* (101) face of alpha-cristobalite SiO₂ carrying 4.9 hydroxyls per square nanometre as single silanols, surface O atom (bonded to H and Si, and to Al of the adsorbate; donating an H bond to O; 0.1 Å below the adsorbate-free surface's top heavy atom) beside the adsorbed product of the step Al-O-H* + Hf(NMe2)4 → Al-O-Hf(NMe2)3* + HNMe2 (earlier: AlMe3 monomer binds at O-H and loses Me as CH4, then H2O replaces the grafted group's Me with OH, releasing CH4 (twice)), θ = 0.61 nm⁻²: HSE06 ΔSCF on r2SCAN+rVV10 geometries (remark: its lab check passed, but had no case like this; the product may have lower forms) E_B(O 1s) (adsorbate-free surface E_vac = 0, calibrated to one experimental line) 539.97 eV, oxygen 1s core-electron binding energy shift (ΔCEBE) from the same level in the substrate 2.02 eV